First-principles data

[HLE17] YNi2In (R-3m): theoretical band gap = 0.00 eV
[SevenNet-l3i5 (machine-learned potential)] Ca-Sc-Au compound CaScAu4 (P4/mmm, tetragonal), (110) slab, 10.1 Å film: surface energy = 0.53 J/m²
[DFT (r2SCAN)] Co2Si3 (cobalt silicide) (P-3m1, trigonal), (0001) slab, 13.9 Å film: net spin moment = 0.09 Bohr magnetons per atom
[DFT (r2SCAN)] Cr-Pd-Au compound CrPd5Au6 (Immm, orthorhombic), (001) slab, 11.9 Å film (remark: not the ground state): surface energy = 1.37 J/m²
[hybrid DFT (HSE06)] Zr-Au-Ag compound Zr6AuAg (I4/mmm, tetragonal), (100) slab, 9.0 Å film: vacuum work function = 3.85 eV
[DFT (r2SCAN)] FeVO4 (iron vanadium oxide) (Imma, orthorhombic), neutral missing vanadium atom, 24-atom cell: theoretical E_LUMO − E_HOMO = 0.463 eV
[WC] In2AlGaS4 (indium aluminum gallium sulfide) (C2, monoclinic): volume per atom = 23.2 Å^3/atom
[r2SCAN+D3(BJ)-ATM] ordered CaSe0.5Te0.5 (P4/mmm, tetragonal), substitutional arsenic on the selenium site, 25% As: net magnetic moment of the simulation cell (spin only) = 0.942 Bohr magnetons
[hybrid DFT (HSE06)] sodalite-type ZnO, neutral oxygen interstitial, 24-atom cell: theoretical largest energy gap near the Fermi level = 2.873 eV, theoretical E_LUMO − E_HOMO = 2.873 eV [experiment: undoped ZnO (wurtzite, P63mc): band gap 3.37 eV (bulk)]
[hybrid DFT (HSE06)] Sc-Pd-Ni-Sn compound Sc3Pd2NiSn3 (P31m, trigonal), substitutional indium on the tin site, 1 in 9: mean density of states in a window of roughly ±0.4 eV centred on EF = 0.254 states/eV per atom
[r2SCAN+SOC] LaB2C (R-3m), neutral La vacancy (3-fold site), 48-atom cell, from the pure elements (remark: doubtful: it includes the strain energy of another functional's geometry): formation enthalpy = 5.07 eV
[WC] H4Pb2CuO4Cl2 (P4mm), Br substituting for Cl (1-fold site), 1 in 4 (remark: doubtful: it includes the strain energy of another functional's geometry): substitution energy = 0.36 eV
[PET-OMat-S (machine-learned potential)] Ti-Rh compound TiRh8 (I4/mmm, tetragonal): volume per atom = 14.2 Å^3/atom
[HISS] W-Co-Al compound WCo4Al (P-3m1, trigonal), (10-10) slab, 4.0 Å film: vacuum work function = 4.49 eV
[rev-vdW-DF2] Cd2Zn5S5Se2 (R3m, rhombohedral), substitutional antimony on the sulfur site (site 4 of 5), 1 in 15 (remark: doubtful: it includes the strain energy of another functional's geometry): substitution energy = 3.02 eV
[PET-OMat-S (machine-learned potential)] thortveitite-type Ca2As2O7 (C2/m), P substituting for As, 1 in 6: substitution energy = -3.82 eV
[DFT (r2SCAN)] Ru-Pt-Ag-Cu compound Ru5PtAg4Cu4 (P-1, triclinic): heat of formation = 0.24 eV atom⁻¹
[r2SCAN+rVV10] HfTi2SiO8 (Cmm2, orthorhombic), substitutional vanadium on the titanium site (site 2 of 2), 1 in 4: net magnetic moment of the simulation cell (spin only) = 1 Bohr magnetons, maximum site-projected spin moment = 0.833 Bohr magnetons
[hybrid DFT (HSE06)] Sc-Hf-Zn compound ScHf3Zn8 (P3m1, trigonal), neutral interstitial carbon atom, 36-atom cell: mean density of states in a window of roughly ±0.4 eV centred on EF = 0.547 states/eV per atom
[DFT (r2SCAN)] InGaPSb (P3m1, trigonal), substitutional tin on the indium site, 11.1% Sn: a-axis lattice constant = 4.249 Å, cell length c = 7.059 Å, mean dopant–neighbour distance over the 4 closest atoms = 2.701 Å, relative change in volume per atom = 0.627 %
[WC] In3AlN2P2 (Pmm2), neutral P-on-Al antisite, 32-atom cell, from the pure elements (remark: doubtful: it includes the strain energy of another functional's geometry): formation enthalpy = 1.72 eV
[DFT (PBEsol)] Y6MoO12 (yttrium molybdenum oxide) (R-3, rhombohedral), substitutional phosphorus on the oxygen site (next to 4 Y), 1 in 36: substitution energy = 7.68 eV
[DFT (r2SCAN)] Ba2TiTaO6 (barium titanium tantalum oxide) (Fm-3m, cubic), substitutional hafnium on the tantalum site, 1 in 4: substitution energy = -1.98 eV
[r2SCAN+SOC] Mg4Pd2GaAl (P-6m2) (remark: doubtful: it includes the strain energy of another functional's geometry): heat of formation = -0.50 eV atom⁻¹
[DFT (PBEsol)] Ti6CoCu5 (C2/m): mean density of states in a window of roughly ±0.4 eV centred on EF = 1.159 states/eV per atom, spin polarization around the Fermi energy = -0.78 %, maximum site-projected spin moment = 0.272 Bohr magnetons
[hybrid DFT (HSE06)] Mg-Ti-Pt compound Mg4TiPt5 (P4/mmm, tetragonal): theoretical band gap = 0.00 eV
[MEAM (force field)] V-Pt compound V2Pt (I4/mmm, tetragonal): volume per atom = 14.2 Å^3/atom
[DFT (r2SCAN)] NaCaLaF6 (sodium calcium lanthanum fluoride) (P3, trigonal), neutral missing fluorine atom (next to 2 Ca, 8 F, 1 La and 1 Na), 27-atom cell: theoretical largest energy gap near the Fermi level = 5.912 eV, theoretical E_LUMO − E_HOMO = 1.064 eV
[DFT (r2SCAN)] Ca-Pt-Pd compound Ca2PtPd (Fm-3m, cubic): a-axis lattice constant = 6.954 Å, density ρ = 7.539 g/cm^3, average nearest-neighbor distance = 3.011 Å, minimum atomic pair distance r_min = 3.011 Å
[DFT (PBEsol)] B2 PdCu (Pm-3m), Zr substituting for Pd, 1 in 16: substitution energy = -1.73 eV
[optB88-vdW] La-Y-Bi compound LaY5Bi6 (C2/m, monoclinic), substitutional tellurium on the bismuth site (site 2 of 2), 1 in 18 (remark: doubtful: it includes the strain energy of another functional's geometry): substitution energy = -1.15 eV
[DFT (PBEsol)] Nb2CSe2, substitutional nitrogen on the carbon site in a sheet, 1 in 9: substitution energy = -1.06 eV